compound	system	functional	remark	Hf 4f BE shift (reference: mean peak position inside the amorphous HfO2 film) [eV]
amorphous HfO2/monolayer MoS2 stack	Hf atom (bonded to 7 O at 2.09 to 2.32 Å; 5.5 Å into the amorphous HfO2 from the interface) in a stack	r²SCAN ΔSCF on HSE06+D3(BJ) geometries	atoms' shifts narrowly missed their lab check; one small model of the interface; the frozen core made Hf's shifts 21% too large in test molecules	0.32